First-principles data

Y$_6$InBiCO in F$\bar{4}$3m
functional: MACE-MPA-0 (machine-learned potential)
bulk modulus: 70 GPa

CaMg$_3$Ge$_8$ in R$\bar{3}$m
functional: MACE-MPA-0 (machine-learned potential)
bulk modulus: 52 GPa

AgLaZnIn$_2$ in I4mm
functional: PBEsol
bulk modulus: 73 GPa

Mg$_3$ZnSi$_2$ in Pn$\bar{3}$m
functional: PBEsol
bulk modulus: 60 GPa

K$_2$NaBi in P6$_3$/mmc
functional: MACE-MPA-0 (machine-learned potential)
bulk modulus: 14 GPa

TiTaAl4 in Amm2
functional: PBEsol
bulk modulus: 130 GPa

AuCoS$_2$ in R$\bar{3}$m
functional: PET-OMat-S+D3(BJ) (machine-learned potential)
bulk modulus: 109 GPa

NaIn3P2S2 in P-4m2
functional: PET-OMAD-S (machine-learned potential)
bulk modulus: 46 GPa

NiTa in P4/nmm
functional: PBEsol
bulk modulus: 230 GPa

MgPtIn in F$\bar{4}$3m
functional: PET-OMat-S (machine-learned potential)
bulk modulus: 81 GPa

YSc2In3N6 in P-3m1
functional: PET-OMat-S (machine-learned potential)
bulk modulus: 165 GPa

HgCd$_2$STe$_2$ in Cm
functional: PET-OMAD-S (machine-learned potential)
bulk modulus: 45 GPa

trigonal InGaAl₄As₆ in P3m1
functional: PBEsol
bulk modulus: 68 GPa

BiInO$_2$S in P4mm
functional: PBEsol
bulk modulus: 92 GPa

Cu$_8$SnSi in P4/m
functional: PBEsol
bulk modulus: 151 GPa

KAuSe in Pnma
functional: PET-MAD-S 1.6 (machine-learned potential)
bulk modulus: 11 GPa

Co2RhNi3Zn6 in Immm
functional: MACE-MPA-0 (machine-learned potential)
bulk modulus: 148 GPa

Ta5TiN6 in Imm2
functional: PET-MAD-S 1.6 (machine-learned potential)
bulk modulus: 275 GPa

Mg$_4$Pt$_2$GaSi in P$\bar{6}$m2
functional: PBEsol
bulk modulus: 102 GPa

HfNi$_2$As$_2$ in P$\bar{3}$m1
functional: PET-OMat-S (machine-learned potential)
bulk modulus: 138 GPa

Ti$_2$GaN in R3m
functional: PBEsol
bulk modulus: 170 GPa
measured: Ti2GaN (hexagonal, P63/mmc): bulk modulus = 189 GPa (fit to compression data up to about 50 GPa)

PbVAsO$_6$ in P312
functional: HSE06
bulk modulus: 118 GPa

RuAuZn2 in Fm-3m
functional: PET-MAD-S 1.6 (machine-learned potential)
bulk modulus: 175 GPa

SrPt6B2 in P6/mmm
functional: PBEsol
bulk modulus: 180 GPa